Simulation summary

compound; symmetry; functional; result
tetragonal AgCuO2; I4_122; r2SCAN; "E_above_hull 70 meV atom⁻¹; E_coh per atom 3.55 eV/atom; theoretical density 6.74 g/cm³"
hexagonal HfIr3B4; P6_3/m; r2SCAN; "mean atoms-in-molecules (AIM) basin volume for Hf 11.1 Å³; mean atoms-in-molecules (AIM) basin volume for Ir 16.2 Å³; mean atoms-in-molecules (AIM) basin volume for B 6.8 Å³"
tetragonal CuAlS2; P-4m2; GW (G₀W₀@r2SCAN); "quasiparticle residue at the top of the valence band 0.72; quasiparticle renormalization factor Z at the CBM 0.80"
ZrTe2S6; C2/m; r2SCAN+rVV10; "electric field gradient Vzz at Zr -2.48 ×10²¹ V/m²; zirconium electric field gradient (EFG) asymmetry parameter 0.73; Zr NQCC (absolute value) 10.5 MHz; highest Zr NQR frequency 2.92 MHz; electric field gradient Vzz at Te 3.10 ×10²¹ V/m²; tellurium electric field gradient (EFG) asymmetry parameter 0.14"
Ba2Rh3AgBi4; P-4m2; r2SCAN+rVV10; "R at λ = 450 nm 30 %; R at λ = 550 nm 42 %; R at λ = 633 nm 49 %; R at λ = 650 nm 51 %"
monoclinic Cs2Sc2USe6; C2/m; r2SCAN+rVV10; "5p orbital population per Cs atom (occupied states) 6.0; normalized first moment of the occupied Cs 5p projected density of states about the VBM -9.06 eV; 3d orbital population per Sc atom (occupied states) 1.6; 6d orbital population per U atom (occupied states) 2.4; 5f orbital population per U atom (occupied states) 2.9; normalized first moment of the occupied U 5f projected density of states about the VBM -0.63 eV"
trigonal NiIrF6; P-31c; HSE06; "maximum absolute site-projected moment within Ni spheres 1.77 Bohr magnetons; maximum absolute site-projected moment within Ir spheres 0.56 Bohr magnetons"
monoclinic AuRhTe4; C2/m; r2SCAN+rVV10; "imaginary part of the interband dielectric function at 0.5 eV 33; imaginary part of the interband dielectric function at 0.75 eV 42; imaginary part of the interband dielectric function at 1 eV 48; imaginary part of the interband dielectric function at 1.25 eV 50; imaginary part of the interband dielectric function at 1.5 eV 41; imaginary part of the interband dielectric function at 2 eV 26"
monoclinic CaMg4V3O12; Cc; r2SCAN+U; "E_above_hull 4 meV atom⁻¹; theoretical density 3.51 g/cm³"
cubic Rb4U3SnS12; Im-3m; r2SCAN+rVV10; "mean atoms-in-molecules (AIM) basin volume for Rb 27.5 Å³; mean atoms-in-molecules (AIM) basin volume for U 17.4 Å³; mean atoms-in-molecules (AIM) basin volume for Sn 18.4 Å³; mean atoms-in-molecules (AIM) basin volume for S 30.6 Å³"
monoclinic Ca4RuIr2; C2/m; r2SCAN; "electric field gradient Vzz at Ru 8.76 ×10²¹ V/m²; ruthenium electric field gradient (EFG) asymmetry parameter 0.01; Ru NQCC (absolute value) 97.5 MHz; highest Ru NQR frequency 29.2 MHz"
monoclinic LiMoO2; C2/m; r2SCAN+U; "elastic constant C44 44.2 GPa; elastic constant C55 41.9 GPa; elastic constant C66 45.8 GPa; elastic constant C15 30.9 GPa; elastic constant C25 -10.5 GPa; elastic constant C35 8.9 GPa"